With r2SCAN, we obtain for rhombohedral InGaZnO4 (R3m) with Ti substituting for 11.1% of the In (1.4×10²¹ dopants per cm³) (crystal with Ga and Zn in separate layers, periodic array of neutral dopants, at the undoped r2SCAN lattice, no spin-orbit coupling) (remark: not checked against measurements; its carriers are neither clearly free nor bound) a mean energy of the lowest majority-spin Ti d level in the conduction band (above the valence band edge) of 2.61 eV, a bottom of the lowest majority-spin Ti d level in the conduction band (above the valence band edge) of 2.46 eV, a top of the lowest majority-spin Ti d level in the conduction band (above the valence band edge) of 2.74 eV, an electron occupancy of the lowest spin-up (majority) Ti d level in the conduction band of 68 % and a share on Ti of the lowest majority-spin Ti d level in the conduction band of 76 %.